First-principles data

At the r2SCAN+rVV10 with HSE06 band edges level, RuAl(110) on Al2O3(01−12) (corundum structure) shows an electron injection barrier of 4.08 eV. According to r2SCAN+rVV10, YbPd(111) [Pm3̄m] grown on CdS(0001)A [P6₃mc] has a shortest interatomic distance across the interface of 2.40 Å and an interfacial dipole shift of -1.05 eV. At the r2SCAN+rVV10 level, La(100) [Fm3̄m] grown on Zr₅Al₃C(101̄0) [P6₃/mcm] shows an ideal work of separation (W_sep) of 2.21 J/m², a shortest interatomic distance across the interface of 2.97 Å and a work function of La minus that of Zr₅Al₃C of -1.88 eV. At the r2SCAN+rVV10 level, Fm-3m CaF2(111) on P63/mmc WS2(0001) shows an ideal work of separation (W_sep) of 0.248 J/m², a shortest interatomic distance across the interface of 2.98 Å and an interfacial dipole shift of 0.132 eV. According to r2SCAN+rVV10 with HSE06 band edges, Ga₂Te₅(101) [I4/m] deposited on CdTe(100) [F4̄3m] has a VBO (Ga₂Te₅ relative to CdTe) of -0.0788 eV and a CBO (Ga₂Te₅ relative to CdTe) of 0.125 eV. According to r2SCAN+rVV10, Cmcm ScGe(010) on I-42d CuAlS2(110) has a shortest interatomic distance across the interface of 2.45 Å and an interfacial dipole shift of -1.92 eV. According to r2SCAN+rVV10 with HSE06 band edges, Ca₃WO₆(001) [P2₁/c] deposited on Ge(100) [Fd3̄m] has a VBO (Ca₃WO₆ relative to Ge) of -3.95 eV and a CBO (Ca₃WO₆ relative to Ge) of 0.00283 eV. According to r2SCAN+rVV10, Ccce AuSn4(010) on Pm-3m BaZrO3(100) (remark: this method failed a lab check: work of separation) has an ideal work of separation (W_sep) of 0.668 J/m². According to r2SCAN+rVV10, Ga(010) on HfO2(110) (polar orthorhombic hafnia structure) (remark: this method failed a lab check: a work of adhesion's change between two substrates) has a separation work of 1.09 J/m² and an effective work of adhesion min(W_sep, 2γ_metal) of 1.09 J/m². At the r2SCAN+rVV10 with HSE06 band edges level, the CoSi₂(110) [Fm3̄m]/Sb₂S₃(101) [Pnma] contact (remark: this method failed a lab check: a barrier's change between two metals on one substrate) shows an electron injection barrier of 1.10 eV and a hole injection barrier of 0.684 eV. At the r2SCAN+rVV10 level, Ag(100) [Fm3̄m] grown on SrS(100) [Fm3̄m], coincidence cell 2 shows a shortest interatomic distance across the interface of 2.72 Å and an interfacial dipole shift of 1.64 eV. According to r2SCAN+rVV10, ScAl₃(110) [Pm3̄m] grown on Co₂MnGa(110) [Fm3̄m], coincidence cell 3 has an ideal work of separation (W_sep) of 3.02 J/m², a shortest interatomic distance across the interface of 2.35 Å and a work function of ScAl₃ minus that of Co₂MnGa of -0.679 eV. At the r2SCAN+rVV10 level, BaCu₂O₂(001) [I4₁/amd] grown on InGaAs₂(100) [P4̄m2] [zincblende (110)], coincidence cell 2 shows an ideal work of separation (W_sep) of 0.937 J/m², a shortest interatomic distance across the interface of 2.07 Å and an interfacial dipole shift of -2.51 eV. According to r2SCAN+rVV10 with HSE06 band edges, the Ta(110) [Im3̄m]/SrS₂(001) [I4/mcm] contact (remark: this method failed a lab check: a barrier's change between two metals on one substrate) has an electron injection barrier of 1.03 eV and a hole injection barrier of 1.34 eV. According to r2SCAN+rVV10, BeTe(110) [F4̄3m] grown on CuGaSe₂(110) [I4̄2d] has an ideal work of separation (W_sep) of 1.17 J/m², a shortest interatomic distance across the interface of 2.20 Å and an interfacial dipole shift of -0.0627 eV. At the r2SCAN with HSE06 band edges level, In on ZnTe(001) (remark: this method failed a lab check: a barrier's change between two contacts on one III–V crystal; this method failed a lab check: a barrier's change between two nitrides or other such compounds on Si or Ge) shows an electron injection barrier of 1.04 eV and a hole injection barrier of 0.921 eV. In the lab, In on ZnTe shows a Schottky barrier for holes of 1 eV (film, 1e+18 carriers per cm³, p-type, N-doped, diode ideality factor near 2, capacitance-voltage). At the r2SCAN+rVV10 level, Rh₂P(110) [Fm3̄m] grown on CdZnTe₂(100) [P4̄m2] [zincblende (110)] (remark: this method failed a lab check: work of separation) shows an ideal work of separation (W_sep) of 1.29 J/m². According to r2SCAN+rVV10, MoO₂(100) [P2₁/c] grown on Cu(111) [Fm3̄m], coincidence cell 3 has an ideal work of separation (W_sep) of 1.45 J/m², a shortest interatomic distance across the interface of 1.95 Å and a work function of MoO₂ minus that of Cu of -0.541 eV. According to r2SCAN+rVV10, P-6m2 WC(11-20) on I-42m Zr3GeO8(101) (remark: this method failed a lab check: work of separation) has an ideal work of separation (W_sep) of 2.27 J/m². According to r2SCAN+rVV10, WSSe on MoTe2 has an interlayer binding energy of 17.4 meV/Å^2, a d_int of 3.75 Å and a dipole-induced potential step at the interface of -0.0147 eV. According to r2SCAN+rVV10, LaGa2Al2 in I4/mmm has an adhesion energy per unit area on Cu(111) calculated with r2SCAN+rVV10 of 2.39 J/m². At the r2SCAN+rVV10 level, Hf₅Al₃N(101̄0) [P6₃/mcm] grown on BeTe(110) [F4̄3m] shows a shortest interatomic distance across the interface of 2.37 Å and an interfacial dipole shift of 0.177 eV. At the r2SCAN+rVV10 level, BaTiO₃(010) [Amm2] grown on CuBr(110) [F4̄3m] shows an ideal work of separation (W_sep) of 0.806 J/m², a shortest interatomic distance across the interface of 1.91 Å and an interfacial dipole shift of -1.25 eV. According to r2SCAN+rVV10 with HSE06 band edges, La₂Zr₂O₇(110) [Fd3̄m] deposited on GeTe(110) [Fm3̄m] has a VBO (La₂Zr₂O₇ relative to GeTe) of -3.34 eV and a CBO (La₂Zr₂O₇ relative to GeTe) of 1.92 eV. At the r2SCAN+rVV10 level, SnSe₂(0001) [P3̄m1] grown on Ar(111) [Fm3̄m] shows an ideal work of separation (W_sep) of 0.150 J/m², a shortest interatomic distance across the interface of 4.09 Å and an interfacial dipole shift of 0.0772 eV. According to r2SCAN+rVV10 with HSE06 band edges, monolayer SnO on Ag(100) (remark: this method failed a lab check: a barrier's change between two contacts, against spectra) has an electron injection barrier of 1.47 eV and a hole injection barrier of 2.52 eV. At the r2SCAN+rVV10 level, MgCu₂(111) [Fd3̄m] grown on Sr₂In₂O₅(100) [Ima2] shows a shortest interatomic distance across the interface of 1.89 Å and an interfacial dipole shift of -0.995 eV. According to r2SCAN+rVV10, monolayer WSSe (S side down) on Pt(110) has an energy per unit area to separate the interface into unrelaxed slabs of 1.49 J/m², an interlayer spacing at the contact of 2.18 Å, a WF of the contact of 5.41 eV and a change in E_vac after adding the 2D layer of -1.25 eV. According to r2SCAN+rVV10, PbSe(111) [Fm3̄m] grown on CaAgAs(101̄0) [P6̄2m] has an ideal work of separation (W_sep) of 1.35 J/m², a shortest interatomic distance across the interface of 3.00 Å and an interfacial dipole shift of 0.507 eV. According to r2SCAN+rVV10, Ba₂BiSbO₆(011̄2) [R3̄] grown on Si(100) [Fd3̄m] has a shortest interatomic distance across the interface of 1.66 Å. According to r2SCAN+rVV10, Pt(100) [Fm3̄m] grown on SrN₂O₆(100) [Pa3̄] has a shortest interatomic distance across the interface of 2.12 Å and an interfacial dipole shift of 0.149 eV. At the r2SCAN+rVV10 with HSE06 band edges level, KLaO₂(101̄4) [R3̄m] deposited on MgH₂(100) [P4₂/mnm], coincidence cell 2 shows a VBO (KLaO₂ relative to MgH₂) of 1.41 eV and a CBO (KLaO₂ relative to MgH₂) of 1.66 eV.